Compound	Symmetry	Case	Theory	Remark	Result
monoclinic AlGa4InSb6	P2	neutral native In interstitial, 24-atom cell, from the pure elements	DFT-PBEsol	doubtful	formation energy 1.69 eV
hexagonal MnSb2Sc3Zr3	P-62m	-	TM	-	magnetization M 0.21 μB/atom
RbKSr2I6	R3	Te substituting for I (site 1 of 2), 1 in 18	DFT-HSE06	-	calculated max. energy gap near E_F 2.716 eV; calculated HOMO-LUMO gap 1.365 eV; total magnetization of the cell 1 Bohr magnetons; highest spin magnetic moment among all atomic sites 0.711 Bohr magnetons
tetragonal Co5Rh3	I-4m2	-	DFT-r2SCAN	-	a 3.645 Å; length of lattice vector c 14.87 Å; mass per unit volume 10.14 g/cm³; average nearest-neighbor distance ⟨d_NN⟩ 2.553 Å; average distance between Rh and its 12 nearest neighbours 2.605 Å
rhombohedral F6PdRb(11-20) surface	R-3m	3.9 Å film	DFT-PBEsol	-	electron work function 8.48 eV
tetragonal Mo4Ta5(110) surface	I4/mmm	20.4 Å film	mBEEF	-	DOS within ~0.2 eV of E_F 0.738 states/eV per atom
Ca2YGa6	-	(10-10) film, about 13 Å thick ({11-20} on the underlying hexagonal axes), with Sc for the outermost Ca	DFT-HSE06	-	DOS within ~0.2 eV of E_F 0.412 states/eV per atom
rhombohedral Al10MoNi	R-3	-	DFT-HSE06	-	DOS within ~0.4 eV of E_F 0.388 states/eV per atom
pyrite-type SnO2	Pa-3	P substituting for Sn, 1 in 8	DFT-PBEsol	-	substitution energy 1.55 eV
beta-W	-	substitutional Mn (12-fold site), 1 in 32	PBEsol+DMFT	-	maximum dynamically screened moment of a d shell in the paramagnetic state 0.879 Bohr magnetons; max. d-shell μ_inst 2.217 Bohr magnetons
monoclinic AuBr4Tl	C2/m	freestanding sheet, 1 layer	DFT-r2SCAN	-	electron affinity (EA) 5.62 eV
hexagonal Ga3Nb2Pt	P6_3/mmc	-	DFT-PBEsol	-	DOS within ~0.4 eV of E_F 0.383 states/eV per atom; Voigt–Reuss–Hill shear modulus 89.10 GPa; Hill Young's modulus E_H 230.7 GPa; C11 296.9 GPa; C12 116.7 GPa; C13 130.2 GPa
orthorhombic Cl6CsRbSr2	Cmmm	-	DFT-PBEsol	doubtful	reciprocal of the direction-averaged inverse hole effective mass 1.527 m_e
tetragonal AgCuHgS4Si	I-4	-	DFT-r2SCAN	-	m_e* 0.17 m_e
rhombohedral Cu7Sc3Zn2	R-3m	-	DFT-PBEsol	-	formation energy -0.24 eV/atom
Ba2PtNi	R3m	(11-20) surface, 6.5 Å film	DFT (LDA)	doubtful	electron work function 1.87 eV